DFT results

PBE run on YSc2N3 (space group P-3m1) finished: density of states within about 0.4 eV of the Fermi energy = 0.037 states/eV per atom